hexagonal GeO$_{2}$, Ni interstitial defect; r2SCAN with HSE06 band edges (remark: a lower state may be missing; a charge may not be stable); lowest value of q among the stable charge states: -1 e